orthorhombic CsBe4B3O9 [#62], hydrogen at an interstitial site by r2SCAN, against HSE06's band edges => donor level below the CBM 3.38 eV, trap depth of the deepest defect level, relative to the nearest band edge 3.38 eV, acceptor ionization energy ΔEA from the valence band edge 3.85 eV, defect formation energy of the +1 hydrogen interstitial at the valence band edge with respect to gaseous H2 -1.86 eV
orthorhombic SnCoSc [#62], double counting: fixed, kelvin: 600 by r2SCAN+DMFT at 600 K with a fixed double counting => DMFT magnetic-ion character of the band-edge states (lesser of the two edge values, 0 if there is no gap or a broad band defines it) 0.00 %
cubic ReSi (rhenium monosilicide) [#198] by DFT-r2SCAN => average formation energy E_f for a vacancy set 1.51 eV
monoclinic V2Ga4O9 [#12] by DFT-HSE06 => calculated Eg 3.28 eV
tetragonal Rb4SeBr2 [#141] by DFT-r2SCAN => ε∞ (r2SCAN) 2.76
monoclinic Ag3Pd4 [#12], slab: large by DFT-r2SCAN => ΔE_H* (r2SCAN) -0.72 eV
orthorhombic HgLiI3 [#36] by HSE06+D3 => mean atomic volume 32.7 Å³/atom
triclinic Sn8Ba15KTe24 [#1] by HSEsol => E_form -1.35 eV atom⁻¹
AlTi7N8 [Fm-3m] by DFT-r2SCAN => incompressibility 293 GPa
cubic Ni23Zr6 [#225] by r2SCAN+rVV10 (remark: the magnetic order is undecided) => magnetization M 0.14 μB/atom
orthorhombic NdPS [#62] by r2SCAN+rVV10 => D_calc 5.26 g cm⁻³, formation energy ΔEcp relative to the most competing phases -72 meV/atom
monoclinic Mn15Ca8KSb16 [#8] by r2SCAN+rVV10 => D_calc 4.89 g cm⁻³, formation energy ΔEcp relative to the most competing phases 51 meV/atom, cohesion energy 3.47 eV atom⁻¹, N(EF) 0.15 per eV per atom
AgIn2SbTe2 [I-4m2] by DFT-HSE06 => mean atomic volume 34.5 Å³/atom
monoclinic VTi5C4 (001) [#12] by DFT-r2SCAN => work function Φ 3.26 eV
Lu6ScIn5O18 [Cm] by r2SCANh => calculated Eg (direct) 3.57 eV, D_calc 8.11 g cm⁻³, formation energy ΔEcp relative to the most competing phases 33 meV/atom
rhombohedral Sr24V15O64As [#160] by DFT-HSE06 => calculated Eg^SOC 5.28 eV
K4ZrS4 [P42/nmc] by r2SCAN+rVV10 => mean atomic volume 30.8 Å³/atom
orthorhombic Ga3V12Ge (010) [#47] by DFT-r2SCAN => E_surf 2.23 J/m²
monoclinic Nb4CaO8 (101) [#8] by r2SCAN+rVV10 => E_surf 1.10 J/m²
tetragonal Bi2OS2 [#129], sodium at an interstitial site by a hydrogen-like model (on r2SCAN+rVV10's band mass) (remark: a hydrogen-like estimate) => donor level below the CBM 0.00 eV, trap depth of the deepest defect level, relative to the nearest band edge 0.00 eV
hexagonal CuBaP (10-11) [#194] by DFT-r2SCAN => work function Φ 2.01 eV
Ta11V4 [P42/mnm], (301) surface by DFT-r2SCAN => E_surf 2.88 J/m²
ZnFeGaO4 [Imma] by DFT-r2SCAN => D_calc 5.75 g cm⁻³, formation energy ΔEcp relative to the most competing phases 27 meV/atom, cohesion energy 4.72 eV atom⁻¹
tetragonal Ga3Rh4Y [#123] by DFT-r2SCAN => incompressibility 174 GPa
rhombohedral Ni3TeO6 (trinickel tellurate) [#146] by r2SCAN+U => incompressibility 182 GPa
monoclinic Be8Si8BiSb15 [#5] by HSEsol => E_form 0.03 eV atom⁻¹
tetragonal Zn2MnBa2As2O2 (102) [#139] by DFT-r2SCAN => work function Φ 2.32 eV
cubic ordered In0.75Ga0.25P [#215], iron dopant on an indium site by the study of a defect (r2SCAN, against HSE06's band edges) => defect formation energy at mid-gap under the most favorable growth conditions 1.54 eV
monoclinic V8OsIn7O32 [#12] by DFT-HSE06 => mean atomic volume 13.5 Å³/atom
In4Sb3P [Pmm2] by derived from HSE06, and from the study of doping limits (r2SCAN+rVV10, against HSE06's band edges) => separation of the n-type and p-type Fermi-level pinning energies 1.69 eV
HfPtZn2 [Cmcm] by DFT-r2SCAN => E_form -0.68 eV atom⁻¹
rhombohedral Sc4Zr3O12 (scandium zirconate) [#148] by DFT-HSE06 => calculated Eg 5.61 eV